Y3RhAl3Sn2 [P-62m] by r²SCAN → K0 86 GPa
Al2 Cu3 Se6 [I-42d] by r²SCAN → K0 45 GPa
thiospinel MnSc2S4 by r²SCAN → K0 76 GPa
Pd3 Pt1 Zr4 [Pm] by r²SCAN → K0 152 GPa
Na4 O6 Sb1 Sc1 [C2] by r²SCAN → K0 92 GPa
Sc4Ni2RuGa [R-3m] by r²SCAN → K0 112 GPa
Pd3Ag3Au2 [Pmmm] by r²SCAN → K0 143 GPa
Au8 Cu4 La1 [I4/mmm] by r²SCAN → K0 133 GPa
C2H5NaO6P2Zn [P21/c] by r2SCAN+rVV10 → K0 36 GPa
Ca8Mg2Zn [C2/m] by r²SCAN → K0 22 GPa
As2 Mn1 Ti6 [P-62m] by r²SCAN → K0 131 GPa
Ga1 Ge2 Rh1 [Cmcm] by r²SCAN → K0 122 GPa
SrCa3F8 [Pm-3m] by r²SCAN → K0 85 GPa
Bi1 Na3 O3 [I-43m] by r²SCAN → K0 45 GPa
B4 Mn1 Zr1 [Pbam] by r²SCAN → K0 228 GPa
Au2 La2 Pd1 [C2/m] by r²SCAN → K0 64 GPa